## rocksalt aluminium arsenide
MACE-MPA-0 (machine-learned potential) results
elastic Debye temperature: 362.7 K
expt.: AlAs (cubic, F-43m): Debye temperature = 417 K (300 K)

## Al2Ga2PSb3 (Pm, #6)
MACE-MPA-0+D3(BJ) (machine-learned potential) results
elastic Debye temperature: 280.1 K

## Al2GaAsSb2 (Cm, #8)
MACE-MPA-0 (machine-learned potential) results
elastic Debye temperature: 271.8 K

## Sc2InAlN4 (P2/m)
DFT (PBE) results
elastic Debye temperature: 694.6 K

## Zr2SrBaO6 (Pmm2, #25)
DFT (PBEsol) results
elastic Debye temperature: 509.0 K

## Ge3C (P63mc)
DFT (PBE) results
elastic Debye temperature: 389.1 K

## Ni3Co3Mg2C2 (P4mm, #99)
PET-OMat-S (machine-learned potential) results
elastic Debye temperature: 536.9 K

## In3P2As (I-4m2)
r2SCAN meta-GGA results
elastic Debye temperature: 283.9 K

## double perovskite NbScBa2O6
DFT (PBEsol) results
elastic Debye temperature: 552.5 K

## Bi2Al4AsSb (P-42m, #111)
DFT (PBEsol) results
elastic Debye temperature: 248.0 K

## SnZnO2 (Pm, #6)
PBE+D3(BJ) results
elastic Debye temperature: 231.5 K

## hafnium(IV) selenide (HfSe2) (Pa-3, #205)
PBE+D3(BJ) results
elastic Debye temperature: 235.8 K

## Ga2AlP3 (P3m1, #156)
DFT (PBEsol) results
elastic Debye temperature: 457.2 K

## CoSb2 (Pa-3)
MACE-MPA-0 (machine-learned potential) results
elastic Debye temperature: 261.5 K

## PtZr3S8 (R-3m, #166)
DFT (PBE) results
elastic Debye temperature: 263.2 K

## ordered ZnSe0.75Te0.25 (Pmm2, #25)
DFT (PBEsol) results
elastic Debye temperature: 259.0 K

## NaCaP (P-62m)
DFT (PBEsol) results
elastic Debye temperature: 440.7 K

## ZnNiO2 (Cm, #8)
rigid-ion Morse (force field) results
remark: not the ground state
elastic Debye temperature: 376.6 K

## Ga4Al3As7 (R3m)
GFN1-xTB (tight binding) results
elastic Debye temperature: 292.6 K

## CrNbCN (P3m1, #156)
DFT (PBE) results
elastic Debye temperature: 815.6 K

## tin(II) sulfide (SnS) (P-6m2, #187)
DFT-LDA results
elastic Debye temperature: 213.3 K
expt.: SnS (Pnma): Debye temperature = 190 K (effective lattice temperature seen by Sn, high-temperature region, 119Sn Mössbauer recoil-free fraction)

## ordered Sn0.1Si0.9 (Cm, #8)
PET-OMat-S (machine-learned potential) results
elastic Debye temperature: 506.1 K

## Al5Nb3 (Pmmm, #47)
DFT (PBEsol) results
elastic Debye temperature: 488.5 K

## Zn3CaO4 (I-42m, #121)
DFT (PBEsol) results
elastic Debye temperature: 352.0 K

## SnBaN3 (Pm-3m, #221)
MACE-MPA-0 (machine-learned potential) results
elastic Debye temperature: 264.3 K

## lanthanum orthoniobate (LaNbO4) (P2/c, #13), on the lattice of YNbO4
DFT (PBEsol) results
elastic Debye temperature: 471.8 K

## Ti2SnHfO8 (P2, #3)
DFT (PBEsol) results
elastic Debye temperature: 422.7 K

## Au3AgO2 (R-3m, #166)
DFT (PBEsol) results
elastic Debye temperature: 122.0 K

## Sn2GeSi (Pmm2)
PET-MAD-S 1.6 (machine-learned potential) results
elastic Debye temperature: 260.4 K

## GaYO3 (P3m1, #156)
RPBE results
remark: doubtful: it relaxed to a cell whose proportions differ from the given one's by over 8%
elastic Debye temperature: 313.3 K

## 6H-SiC (P63mc)
GFN1-xTB (tight binding) results
elastic Debye temperature: 996.9 K
expt.: Debye temperature = 1200 K (6H, 300 K)

## ordered In0.25Ga0.75Sb (Pm, #6)
DFT (PBE) results
remark: doubtful
elastic Debye temperature: 222.5 K